trigonal Ag2InAlO4 in P-3m1, #164; HSE06; calculated direct gap Eg^dir 3.00 eV
tetragonal FeCo4Al5 in P4/mmm, #123; r²SCAN; bulk elastic modulus 165 GPa
Mg5SeS4 in I4/m; r2SCAN+rVV10; mass density 3.03 g/cm^3; E_hull (compound itself excluded from the hull) 9 meV/atom; atomization energy per atom 4.05 eV/atom
orthorhombic Ba2MnTiO5 in Ima2, #46; r2SCAN+U; bulk elastic modulus 87 GPa
monoclinic Mg2SbN3 in C2/m, #12, temperature: 300, grain: 50; Boltzmann equation in the hybrid HSE06; direction-averaged lattice thermal conductivity κ_lat at room temperature from the HSE06 phonon BTE 14.51 W/(m·K); lowest directional lattice thermal conductivity at room temperature from the Boltzmann transport equation with HSE06 13.16 W/(m·K); highest-to-lowest directional ratio of lattice thermal conductivity κl at room temperature obtained by solving the BTE with HSE06 1.16; mean frequency-normalised phonon linewidth at room temperature from HSE06 Boltzmann transport 1.41 %; orientation-averaged phonon thermal conductivity at room temperature for a crystallite size of 50 nm, calculated with the HSE06 hybrid functional 5.9 W/(m·K)
hexagonal Fe3GaSi2 in P6/mmm, #191; r²SCAN; magnetization M 0.00 Bohr magnetons per atom
CuSeO4 in Pnma; r²SCAN; atomic volume 12.4 Å3/atom
tetragonal Cd3BeTe4 in I-42m, #121, carriers: holes, per-atom: 0.1; r²SCAN; superconducting Tc at 0.1 holes/atom (r2SCAN) 0.0 K; r2SCAN superconducting transition temperature from anisotropic theory with 0.1 holes per atom 0.0 K; r2SCAN electron-phonon coupling constant λ at a doping of 0.1 holes per atom 0.34; ω_log (r2SCAN, 0.1 holes/atom) 8.8 meV